DFT results

1. pucherite (bismuth vanadate): r2SCAN conduction-band effective mass 1.70 mₑ
2. cubic NaLi3TiSe4 (P-43m): r2SCAN+rVV10 electron effective mass for density of states calculations 7.3 mₑ, electron effective density of states (Nc) at room temperature 4.9e+20 cm⁻³, energy distance from the lowest conduction band to the next 0.00 eV, effective mass of holes 1.6 mₑ, hole DOS effective mass 4.1 mₑ, N_v at room temperature 2.1e+20 cm⁻³
3. tetragonal ordered RhIn0.2Al0.8 (P4/mmm): r2SCAN mean Bader charge on rhodium atoms -1.79 e, mean Bader charge on indium atoms 0.60 e, mean Bader charge on aluminum atoms 2.09 e
4. TlCu2TcCl8 (P-1): r2SCAN+rVV10 mean atomic volume 24.4 Å³ per atom
5. tetragonal LaPd4Cu2 (I4/mmm): r2SCAN average Bader volume of La 18.9 Å3, average Bader volume of Pd 17.8 Å3, average Bader volume of Cu 12.8 Å3
6. NaLiCu2Cl4 (I-42m): HSE06 calculated smallest direct band-gap energy E_g,dir 3.51 eV, calculated band gap in the presence of spin-orbit coupling 3.43 eV
7. FrCm2F8 (C2/m): r2SCAN E_form -3.72 eV/atom
8. cubic arsenic (Pm-3m): r2SCAN stiffness coefficient c11 205 GPa, stiffness coefficient c12 27.2 GPa, stiffness coefficient c44 35.0 GPa
9. Tl2MnCrF6 (I4/mmm): r2SCAN+U principal component of the electric field gradient at the chromium site -4.46 ×10²¹ V/m², asymmetry parameter of the electric field gradient at Cr 0.00, size of the Cr NMR quadrupolar coupling C_Q 16.2 MHz, highest Cr NQR frequency 8.09 MHz
10. Ni2CoGe (P4/mmm): r2SCAN size of the Co NMR quadrupolar coupling C_Q 61.4 MHz, highest Co NQR frequency 12.8 MHz, principal component of the electric field gradient at the germanium site -0.05 ×10²¹ V/m², asymmetry parameter of the electric field gradient at Ge 0.43, size of the Ge NMR quadrupolar coupling C_Q 0.224 MHz, highest Ge NQR frequency 0.037 MHz
11. PbCd4O5 (I4/m): r2SCAN calculated E_g 0.92 eV
12. hexagonal Hf3Ni2CuAl3 (P-62m): r2SCAN minimum Cu–Al interatomic distance 2.46 Å, minimum Ni–Al interatomic distance 2.58 Å, minimum Hf–Ni interatomic distance 2.71 Å
13. Ca2IrGa (R3m): r2SCAN+rVV10 avg. Im ε_inter for λ from 800 to 2500 nm 27
14. Li3Sr2NbN4 (Pnnm): r2SCAN 4d orbital population per Nb atom (occupied states) 3.2, occupied Nb 4d band center relative to the valence band maximum -2.51 eV, 2p orbital population per N atom (occupied states) 4.5, occupied N 2p band center relative to the valence band maximum -1.50 eV
15. 1T-VSeS (P3m1): r2SCAN+rVV10 imaginary dielectric function ε_2 (interband only) at 0.5 eV 20, imaginary dielectric function ε_2 (interband only) at 0.75 eV 20, imaginary dielectric function ε_2 (interband only) at 1 eV 23, imaginary dielectric function ε_2 (interband only) at 1.25 eV 21, imaginary dielectric function ε_2 (interband only) at 1.5 eV 12, imaginary dielectric function ε_2 (interband only) at 2 eV 16
16. tetragonal FeCoIr (I4mm): r2SCAN position of the reflectivity dip 460 nm, reflectance R(λ_dip) 48 %
17. AlAsSe3 (C2/m): r2SCAN+rVV10 mean atomic volume 26.5 Å³ per atom
18. monoclinic Dy5Mo2O12 (C2): r2SCAN+U stiffness coefficient c46 15.8 GPa
19. monoclinic CsGd2CuTe4 (C2/m): r2SCAN+rVV10 energy above the convex hull 0.0 meV/atom, E_coh 4.30 eV/atom, D_calc 6.19 g/cc, heat of formation with spin-orbit effects included -1.354 eV/atom
20. MgHfAgAu (F-43m): r2SCAN shear modulus of elasticity 40.3 GPa, tensile modulus 109 GPa, lateral contraction ratio ν 0.35, D_calc 11.5 g/cc, bulk modulus −V(∂P/∂V) 121 GPa, universal elastic anisotropy index 1.9
21. InGaF4 (C2/c): r2SCAN+rVV10 4p orbital population per Ga atom (occupied states) 0.6, occupied Ga 4p band center relative to the valence band maximum -6.30 eV, 2p orbital population per F atom (occupied states) 5.5, occupied F 2p band center relative to the valence band maximum -5.02 eV
22. tetragonal BaPdPtAl2 (P4/nmm): r2SCAN R at λ = 450 nm 53 %, R at λ = 550 nm 64 %, R at λ = 633 nm 65 %, R at λ = 650 nm 66 %
23. trigonal Ba3YRu2O9 (P-3m1): r2SCAN mean Bader charge on barium atoms 1.58 e, mean Bader charge on yttrium atoms 2.17 e, mean Bader charge on ruthenium atoms 1.97 e, mean Bader charge on oxygen atoms -1.21 e
24. triclinic Cu2MnTi3(PO4)6 (P1): r2SCAN+U average Bader volume of Cu 12.3 Å3, average Bader volume of Mn 7.7 Å3, average Bader volume of Ti 6.7 Å3, average Bader volume of P 2.8 Å3, average Bader volume of O 15.2 Å3